r2SCAN predicts that Ga3AsP2O12 (No. 5) (+0.8% (100) biaxial strain) has a maximum first-shell O–neighbour separation r_max of 1.835 Å and a lattice strain perpendicular to the (100) planes of -0.628 %.